Q: What does SG4 give for a (100)-oriented tetragonal HfAg3 surface (space group P4/nmm) (thickness t = 4.8 Å)?
A: The workfunction is 3.9 eV.

Task: estimate the optB86b-vdW result for a (110) film of PdCuZnAl (about 11 Å thick, with Sn for the outermost Al).
Answer: workfunction 4.6 eV